Simulation summary

With r2SCAN + spin-orbit coupling, we obtain for epsilon-CoSi (remark: not checked against measurements) a Sharvin conductance per unit area through the (001) plane of 0.0645 ×10¹⁵ S/m², a Sharvin conductance per unit area through the (110) plane of 0.0651 ×10¹⁵ S/m², a Sharvin conductance per unit area through the (111) plane of 0.0665 ×10¹⁵ S/m² and an orientation-averaged ballistic conductance per unit area of 0.0652 ×10¹⁵ S/m².

With rev-vdW-DF2, we obtain for solid-phase Ga(acac)3 (acac = acetylacetonate) (molecular crystal, space group P21/c, Z = 4 in the primitive cell, hypothetical structure based on the Al analogue) a mean distance between bonded gallium and oxygen atoms of 1.981 Å, a shortest O···H contact between neighbouring molecules of 2.29 Å, a shortest intermolecular H···H distance of 2.15 Å, a shortest C···H contact between neighbouring molecules of 2.78 Å and a shortest Ga···C contact between neighbouring molecules of 4.32 Å.

Calculations on the elementary step CH3N(CH2)CH3* + * → CH3N(CH)CH3* + H* on Cu(111) with harmonic transition-state theory on optB88-vdW//rev-vdW-DF2 (remark: the same calculation in rev-vdW-DF2 missed its lab check on barriers) yield a 200 °C forward rate constant, log10(k/s⁻¹) of 2.7, a 300 °C forward rate constant, log10(k/s⁻¹) of 4.6, a 400 °C forward rate constant, log10(k/s⁻¹) of 5.9 and a 300 °C reverse rate constant per site at unit coverages, log10(k/s⁻¹) of 8.6.

With r2SCAN+rVV10, we obtain for wurtzite AlN alloyed with B and Y at 16.7% and 16.7% of the cation sites, respectively (zero pressure, one Al32B8Y8N48 SQS) a static dielectric tensor component ε11 = ε22 at constant strain (3 ∥ c) of 10.67 and a static dielectric tensor component ε33 at fixed strain of 13.03.

Calculations on the gas-phase reaction Si(CH2Ph)Cl3 → SiCl3 + CH2Ph with PBE0-D3(BJ) yield a ΔH_diss(298 K) of the bond of 320.9 kJ mol⁻¹ and a ΔrS(298 K, 1 bar) of 187 J/(mol K).

Calculations on thermal ALD of Mo on Mo(110) from Mo(CO)6, then O2, then NH3 (doses: 10 Pa for 2 s then 100 Pa for 10 s then 100 Pa for 10 s, with 5 s purges) with a mean-field microkinetic model on RPBE//rev-vdW-DF2 (worse than guessing on published processes) (remark: this model missed its lab check; the model has no sink for the precursor's carbon, so any that stays limits growth; saturation is unsure, as dense layers rebuild the surface; unlimited, CVD-like growth from an endless supply of gas, with solid Mo2C favoured) yield a net GPC (Mo, 200 °C) of 110000 atoms/nm², a net GPC (Mo, 300 °C) of 140000 atoms/nm² and a net GPC (Mo, 400 °C) of 88000 atoms/nm².

With r2SCAN+rVV10, we obtain for a 3-layer stack of InSe in AbbA BccB CbbC stacking (stacking sequence read from the bottom up, capital letters denote anions) (remark: not checked against measurements) an interlayer E_bind (per interface) of 14.83 meV Å⁻², a ΔV (top vacuum − bottom vacuum) of -1.4 mV and an out-of-plane 2D polarisation (positive upwards) of -0.012 pC/m.

With B3LYP-D4/C-PCM with 12 explicit outer waters, we obtain for [GeCl4(OH)(H2O)]⁻ in aqueous solution (geometry: octahedral, multiplicity: 1) an average germanium–chlorine bond length of 2.343 Å, a d_avg(Ge–OH) of 1.847 Å, an average Ge–Ow bond distance of 1.953 Å, a no. of H-bonds donated to outer H₂O of 2 and a number of hydrogen bonds accepted from outer-sphere water molecules of 6.

With r2SCAN + harmonic transition-state theory, we obtain for an N dangling bond (backed by two Si) near the interface of Si3N4 on Si(001) (4.4 Å into the amorphous Si3N4 from interface 1, total charge 0, reaction: N• + H2 → N-H + H) (remark: one path at one site in one model; the products have a lower arrangement; only H's modes are counted; no tunnelling; not checked against measurements) a kinetic isotope effect on the reverse rate constant, kH/kD, at 125 °C of 2.3 and a kinetic isotope effect on the reverse rate constant, kH/kD, at 400 °C of 1.8.

With r2SCAN+rVV10, we obtain for barium-doped ZrO2, monoclinic P21/c polymorph, 3.12% cation-site substitution, 1.56% of O sites vacant as compensation (Zr31BaO63 SQS supercell, one configuration, matched to the polar phase's (001) plane at -3% biaxial strain, own lowest-energy orientation) (remark: not checked against measurements) a mean static dielectric constant at fixed strain of 18.9, a static εzz at fixed strain, z along the film normal, the long axis along z and the twofold axis normal to z of 16.8, a mean high-frequency relative permittivity of 4.92, a lowest principal static dielectric constant at constant strain of 16.4, an intermediate principal component of the static permittivity tensor (clamped) of 19.8 and a highest principal component of the static clamped-strain permittivity of 20.6.

Calculations on Cr substituting for Hf (CrHf) in monoclinic HfO2 (charge -2, spin 2, about C1 symmetry, nucleus: O with 3 Hf at 2.05 to 2.13 Å, 3.31 Å from the atom with the most spin) with HSE06 yield an isotropic hyperfine parameter a for ¹⁷O of -1.17 MHz, a ¹⁷O anisotropic HFCC A_aniso (A∥ = A_iso + 2A_aniso) of -0.52 MHz, an atomic spin population (Voronoi partitioning) of 0.013 electrons, a local s-channel spin population (PAW-sphere projection) of 0.001 electrons and a p-orbital spin population in the atom's PAW sphere of 0.005 electrons.

With B2GP-PLYP-D3(BJ)//ωB97X-D3(BJ), we obtain for gaseous MgI2 (name: magnesium diiodide) a vertical ionization potential of 9.63 eV.